Calculated properties

We ran r2SCAN on r2SCAN+rVV10 geometries on a surface In atom (bonded to 5 O, and to Cl of the adsorbate; 0.8 Å below the adsorbate-free surface's top heavy atom; one of 2 alike) beside reacted SiHCl3 (split into Cl2HSi (on O) and Cl (on In)) on bare bixbyite In2O3(111) (coverage 0.56 per nm²) (remark: other products may be lower) and found that its Bader charge of In (ground state) is 1.90 e, its Bader charge of In (with the core hole, counting its charge) is 2.31 e and its range of the initial-state In 3d5/2 shifts over the like atoms (highest less lowest) is 0.25 eV.

We ran r2SCAN on r2SCAN+rVV10 geometries on a surface In atom (bonded to 3 P, and to O of the adsorbate; 0.4 Å below the adsorbate-free surface's top heavy atom) beside intact adsorbed hexafluoroacetylacetone (enol) on clean InP(110) (coverage 0.68 per nm²) and found that its Bader charge of In (ground state) is 1.09 e and its Bader charge of In (with the core hole, counting its charge) is 1.27 e.

We ran DFT-r2SCAN on indium interstitial in amorphous Ru80P20 (relaxed from the largest voids, mean over sites) (remark: a learned potential made the glass) and found that its Bader charge of In (at the easiest hop's saddle) is 0.68 e, its Bader volume of In (at the easiest hop's saddle) is 15.0 Å³, its magnetic moment of In (at the easiest hop's saddle) is 0 μB and its distance from In to its nearest atom (at the easiest hop's saddle) is 2.57 Å.

We ran DFT-r2SCAN on indium at an interstitial site in orthorhombic molybdenum hemicarbide (Pbcn, orthorhombic) and found that its Bader charge of In is 0.13 e, its magnetic moment of In is 0 μB, its relaxation volume is 20.1 Å³, its shortest In-Mo distance is 2.52 Å and its shortest In-C distance is 2.59 Å.